compound & space group & theory & result \\
\hline
Y2MnRh4B4 & Fmmm & r2SCAN meta-GGA & modulus of rigidity (G) 95 GPa; E 241 GPa \\
Nb₃Ca₅O₁₂ & P2₁/c & r2SCAN meta-GGA & V/N 13 Å3/atom \\